* Al3Ir as a non-crystalline solid, melt-and-quench method: PBEsol (remark: a learned potential made the glass) typical nearest Ir–Ir distance 3.05 Å, typical Ir-to-nearest-Al distance 2.46 Å, typical nearest Al–Al distance 2.66 Å